Calculated properties

- nitrided GeO2 on Ge(001), Ge atom (bonded to 4 O at 1.73 to 1.76 Å; 1.4 Å into the amorphous GeO2 from the interface) in a stack: PBEsol ΔSCF on HSE06 geometries (remark: atoms' shifts narrowly missed their lab check; one small model of the interface; includes this model's interface dipole) germanium 2p binding energy minus its average over the interior of the Ge layer 1.79 eV, ΔE_B(Ge 2p, initial state) relative to the Ge interior mean 0.11 eV, Ge 2p binding-energy shift due to final-state effects (reference: average line inside the germanium) 1.68 eV
- clean Si-Co-Si trilayer-terminated CoSi2(111), Si atom (bonded to 2 H and 2 N, and to Co of the surface) of intact adsorbed SiH2(NEt2)2, areal coverage of 0.91 per square nanometer: RPBE ΔSCF on r²SCAN+rVV10 geometries (remark: its lab check passed, but had no case like this; partly dissociated, with a bond stretched by over 18%; at best metastable, as a reacted form is lower) silicon 2p3/2 electron binding energy below the Fermi level after calibration against a single experimental peak 99.91 eV, Si 2p3/2 binding energy shift relative to the substrate peak 0.41 eV
- β-gallium(III) oxide, Na_Ga defect, charge -1, spin 1/2, on the Ga site with 6 O at a mean 2.00 Å, about C1 symmetry, nucleus: Ga with 4 O at 1.83 to 1.85 Å, 3.16 Å from the atom with the most spin: PBEsol on HSE06 geometries (remark: the isotropic part lacks core polarization) A_iso(⁶⁹Ga) -11.9 MHz, axial hyperfine coupling constant b of ⁶⁹Ga (with A∥ = a + 2b) 0.39 MHz
- gas-phase dissociative electron attachment e⁻ + TeH(vinyl) → Te(vinyl)⁻ + H: PBE0-D3(BJ)//ωB97X-D3(BJ) (remark: not checked against measurements) minimum energy thermochemically required for the reaction at 0 K 0.69 eV
- forward step Ni(CH3N(CH3)CHCH(CH3)O)* → Ni* + CH3N(CH3)CHCH(CH3)O* on the mixed Ni/Si-terminated NiSi(111) surface: harmonic transition-state theory on optB88-vdW//rev-vdW-DF2 (remark: the same calculation in rev-vdW-DF2 missed its lab check on barriers) decadic logarithm of the forward rate coefficient in s⁻¹ at 200 °C 6.2, decadic logarithm of the forward rate coefficient in s⁻¹ at 300 °C 7.6, decadic logarithm of the forward rate coefficient in s⁻¹ at 400 °C 8.5, log10 of the backward rate constant in site⁻¹ s⁻¹ at 300 °C and unit coverages 6.8
- O3 adsorbed on a bare In0.5Ga0.5As(110) slab, coverage 0.69 per nm², reacted: split into O2 (on As and Ga) and O (on As and Ga), 1 O-O bond opened: ωB97M-V//r²SCAN+rVV10 (remark: the same calculation in r2SCAN+rVV10 missed its lab check; the alloy is an ordered stand-in; other products may be lower) ΔE_ads, reactive, from the gas phase (exothermic < 0) -5.18 eV
- reaction NH3* → NH2* + H* on Ru(0001) precovered with 1.3 dmbd per nm², 1.59 nm² cell, dmbd: 2,3-dimethylbutadiene: rev-vdW-DF2 (remark: this method missed its lab check on clean surfaces' barriers; any barrier to entering the layer is left out) E_TS − E(gas-phase reactant) 0.18 eV
- vacancy-compensated Ca-doped Pca2₁ ZrO2, Ca on 3.12% of cation sites and vacancies on 1.56% of O sites, (001) thin film, in-plane biaxial strain +1%, one Zr31CaO63 quasirandom supercell, homogeneous ferroelectric switching along the Pbcm path in which O²⁻ penetrates the cation planes: HSE06 on r²SCAN+rVV10 geometries calculated VBM–CBM gap (at the transition state) 4.64 eV
- O vacancy in the vicinity of the a-InGaZnO4/a-SiO2 interface, 2.2 Å into the amorphous InGaZnO4 from interface 1, total charge +1, reaction: H in the O vacancy → the vacancy + H on a nearby anion: HISS + transition-state theory with a kT/h prefactor (remark: one path at one site in one model; an end point may not be fully relaxed; may include a change elsewhere in the stack; not checked against measurements) log10(k_forward [s⁻¹]), ZPE included, at 125 °C -8.1, log10(k_forward [s⁻¹]), ZPE included, at 400 °C 0.7
- the reaction Si3H8* → SiH3SiHSiH3* + H* on Si-terminated C49-TiSi2(021) (axes a < c < b): r²SCAN+rVV10//rev-vdW-DF2 (remark: the same calculation in rev-vdW-DF2 missed its lab check; further bonds break past the saddle; the top lies below the separated reactants or products) E_TS − E(gas-phase reactant) -1.11 eV
- Ru-site P at the commensurate RuAl(110)/3C-SiC(111) heterointerface, Si-terminated on the SiC side, one impurity atom per 1.64 nm², near-coincidence match of 13:20 surface cells, in-plane rotation 16.1°, misfit accommodated by straining SiC 0.8% and -1.3%: r2SCAN meta-GGA (remark: not checked against measurements; an idealized interface, with no sites tried inside the SiC; the host has moments that may be an artifact; includes a transfer of charge that parted faces wouldn't have) energy of segregation to the SiC free surface created by fracture, from a substitutional site in bulk RuAl (negative if exothermic) -2.54 eV
- Ir(111) with adsorbed Ir(CH2CHCH2)(CH2CHCH): r²SCAN+rVV10//rev-vdW-DF2 (remark: the same calculation in rev-vdW-DF2 missed its lab check) ΔE_f (vs. Ir(s), CH4(g), H2(g)) 5.07 eV
- hydroxylated (101) surface of α-cristobalite SiO2, 4.9 OH nm⁻², all single silanols, reaction O-Hf(NEtMe)3* + glycol → O-Hf(NEtMe)2(OCH2CH2OH)* + HNEtMe (co-reactant's ligand exchange; following O-H* + Hf(NEtMe)4 → O-Hf(NEtMe)3* + HNEtMe; the grafted Hf is bonded to one O and one OH of the surface), lateral cell area of 1.63 nm²: r²SCAN+rVV10 transition-state interatomic distance of the H–N bond made in the reaction 1.55 Å, transition-state interatomic distance of the Hf–O bond made in the reaction 2.30 Å, R(O-H) in the transition-state geometry, bond broken 1.06 Å, R(Hf-N) in the transition-state geometry, bond broken 2.29 Å, lower bound on the imaginary frequency of the transition state 159 cm^-1
- Gd-doped wurtzite GaN with Gd on 8.33% of cation sites, (0001) thin film under +3% biaxial strain, one quasirandom Ga44Gd4N48 supercell: r2SCAN meta-GGA (remark: not checked against measurements) piezoelectric coupling coefficient k_t^2 5.8 %
- one B-for-Si substitution 1.4 Å deep in NiSi2(111) with Si termination: rev-vdW-DF2 height h of B above the top atoms of the bare surface -0.76 Å, off-site relaxation distance of boron 0.68 Å, shortest B–Ni distance 2.15 Å, shortest B–Si distance 2.31 Å, Bader charge on B -0.27 e, max. host atom displacement 0.11 Å
- AlSc2 (P6_3/mmc): rev-vdW-DF2 average volume per atom 21.0 Å³ per atom
- amorphous Ta2O5 with 4.7 OH per nm², reaction C3H9Si* + H2 → C3H10Si + H* at a full inhibitor layer of (dimethylamino)trimethylsilane (bound by SiMe3(NMe2) + H* → SiC3H9* + C2H7N; 3.9 per nm²), 1.27 nm² cell: r²SCAN+rVV10 (remark: one patch of a glass that a learned potential made; the slab has a lower form) d_TS(Si–H) of the bond formed in the reaction 1.82 Å, d_TS(H–O) of the bond formed in the reaction 1.12 Å, transition-state distance of the cleaved H-H bond 1.15 Å, Si–O separation at the saddle point for the bond that breaks 1.82 Å, lower bound on the imaginary frequency of the transition state 1004 cm^-1
- shorted BaTiO3 FeCAP (P4mm phase, (001) orientation) with SrO-terminated SrIrO3(001) on both sides, ferroelectric thickness 17 cation layers, TiO2 terminal planes, cubic perovskite SrIrO3 contacts strained to match the film, ideally abrupt interfaces, one domain: PBEsol with a finer k-mesh on r²SCAN+rVV10 geometries (remark: the same calculation in r2SCAN+rVV10 missed its lab check; a band edge may be pinned at the Fermi level; includes any change in the interface's bonding) electron barrier change ΔΦ_n upon polarization switching (away from the electrode minus toward it) 0.57 eV
- C on Se's site in free-standing monolayer 1T-HfSe2: r²SCAN+rVV10 (remark: depends on the cell's size; a carrier spreads over the cell; not checked against measurements) formation energy when neutral (from graphite and solid Se) 4.47 eV
- one In solute atom at a substitutional site 4.0 Å under the FM Ni(111) surface: rev-vdW-DF2 height h of In above the top atoms of the bare surface -3.95 Å, off-site relaxation distance of indium 0.06 Å, shortest In–Ni distance 2.52 Å, Bader charge on In 0.50 e, change in the slab's magnetic moment -2.3 μB, max. host atom displacement 0.16 Å
- amorphous In-Ga oxide (In:Ga = 1:2), In atom (neighbours O at 2.09, 2.09 and 2.28 Å; nearest metal Ga at 3.04 Å; 2.22 Å from the defect) with the most spin in its sphere at an O vacancy holding one H (charge 0; as H on metal; the missing O was bonded to 2 In and 1 Ga; nearest metals Ga at 1.8 Å, In at 2.2 Å, In at 2.3 Å, Ga at 3.0 Å and Ga at 3.4 Å): r2SCAN meta-GGA (remark: a learned potential made the glass; this form is never the stable one in HSE06) integrated s spin density within the atom's PAW sphere 0.236 electrons, p-orbital spin population in the atom's PAW sphere 0.098 electrons, d contribution to the atomic spin moment inside the PAW sphere -0.002 electrons
- (SH)_Se in free-standing monolayer 2H-WSe2: rev-vdW-DF2 (remark: a lower bound, as the guest's own compounds aren't counted; not checked against measurements) formation energy when neutral (W-rich, with S from α-S and H from H2 gas) 0.17 eV, formation energy when neutral (Se-rich, with S from α-S and H from H2 gas) 0.91 eV
- beta-silicon nitride, As_Si defect, M_tot = 1 μ_B at q = 0, M_tot = 0 μ_B at q = -1, metastable state at q = 0: DD-r²SCAN (remark: it has rearranged away from the named sites; one charge is never the lowest (negative U); such values missed their lab check) emission linewidth at 0 K for electron capture by the 0 charge state 0.70 eV, 0 K emission peak width (FWHM) for capture of a VBM hole by the -1 charge state 0.67 eV
- MoS2 (molybdenum disulphide), S knock-on, 2H structure, 3-fold Mo coordination, 150 atoms per simulation cell, 0 K, r2SCAN+rVV10 lattice, initial velocity ≈3° from [000-1] and 128° from one of the atom's outgoing bond vectors, along a line missing the Mo 4.7 Å ahead by 0.2 Å, single 8.29 eV recoil event: r²SCAN molecular dynamics E_kin of the PKA at 4.52 fs 7.68 eV, E_kin of the PKA at 6.17 fs 7.26 eV, E_kin of the PKA at 7.87 fs 6.78 eV, E_kin of the PKA at 11.47 fs 5.74 eV, E_kin of the PKA at 17.52 fs 4.09 eV, E_kin of the PKA at 27.79 fs 1.96 eV
- interstitial C near the interface of SiO2 on 4H-SiC(11-20), 0.9 Å into the 4H-SiC from interface 1, bonded to 1 C + 2 Si at charge +2, bonded to 1 C + 3 Si at charge -2: HSE06 hybrid DFT (remark: one site in one model; one charge is only metastable; the defect moves or rebonds away from this site; this method missed its lab check) E_t − E_v (+2/+1), 4H-SiC -0.06 eV, energy of the 4H-SiC CBM above the +2/+1 transition level 3.20 eV, (+2/+1) charge transition level above the a-SiO2 VBM 2.34 eV, (+2/+1) charge transition level below the CBM of amorphous SiO2 5.13 eV
- Ta-doped SnO2 (P42/mnm, 4.17% of Sn sites substituted, 1.1×10²¹ cm⁻³), periodic neutral impurities, r2SCAN lattice of the undoped host, spin-orbit coupling neglected: r2SCAN meta-GGA (remark: not checked against measurements) calculated band gap E_g of the undoped host 1.787 eV
- Si(100)-(2×1), with one H on each dimer atom, after adsorbing 5.1 HCl per nm², removal of one surface atom as SiCl4(g), 1.18 nm² cell: r²SCAN+rVV10 (remark: not checked against measurements; a rebuilt layer, which a real surface needn't reach; an upper bound) lowest removal energy found among the sites, with any ligands supplied by the surface 2.51 eV
- gaseous As4, name: tetraarsenic: r²SCAN-D4//ωB97X-D3(BJ) (remark: not checked against measurements) EA_adiab 0.44 eV, E(neutral) − E(anion) at the anion's equilibrium geometry 1.37 eV
- β-Ga2O3 (C2/m) with Ta on 4.17% of the Ga sites (1.6×10²¹ cm⁻³), periodic array of neutral dopants, site beside 6 O, at the undoped r2SCAN lattice, no spin-orbit coupling: LAK on r²SCAN geometries (remark: the same calculation in HSE06 missed its lab check) optical mass for E ∥ a in the rigid-band model of the undoped crystal at matched electron density 0.498 m0, m_opt,b of the pristine host under rigid-band electron doping to the same carrier concentration 0.478 m0, electron optical effective mass perpendicular to both a and b from the rigid bands of the pristine host at equal carrier density 0.475 m0
- the gas-phase dissociative electron attachment e⁻ + NiOBr → NiO⁻ + Br: CCSD(T)//ωB97X-D3(BJ) (remark: not checked against measurements; a ground state's spin is unsure) minimum energy thermochemically required for the reaction at 0 K 1.34 eV
- amorphous mixed oxide of indium, gallium and zinc in the atomic proportions 1:1:2, Zn atom (bonded to 4 O; to 5 O without the defect; 2.32 Å from the defect) at an O vacancy (charge +2; the missing O was bonded to 1 In and 3 Zn; nearest metals In at 2.1 Å, Zn at 2.3 Å, Zn at 2.5 Å, Zn at 2.8 Å and Ga at 3.4 Å): HSE06 on r²SCAN geometries (remark: such values missed their lab check; a learned potential made the glass) C_Q(⁶⁷Zn) 24.0 MHz
- gas-phase reaction Fe(CO)4(SMe2) → Fe(CO)4 + Me2S: PBE0-D3(BJ) (remark: this method missed its lab check; a ground state's spin is unsure) bond-breaking enthalpy at 298 K 117.3 kJ mol⁻¹, reaction entropy change at 298 K, 1 bar 194 J/(mol K)